{"formula": "Pb4SSe2Te", "sg": "R3m", "xc": "PBE0", "calculated smallest direct gap [eV]": 1.476}
{"formula": "Ga8TeSe4S3", "sg": "P3m1", "case": "at 4 GPa", "xc": "LDA", "remark": "doubtful: the gap is so narrow that the bands may be crossed or inverted", "calculated band gap [eV]": 0.14}
{"formula": "ZnTlN3O6", "sg": "R3", "case": "on the lattice of CdTlN3O6", "xc": "r²SCAN", "remark": "doubtful", "electron effective mass [m_e]": 3.75}
{"formula": "MgMn2SiO6", "sg": "R3", "xc": "MACE-MPA-0 (machine-learned potential)", "remark": "not the ground state", "volume [Å³/atom]": 10.0}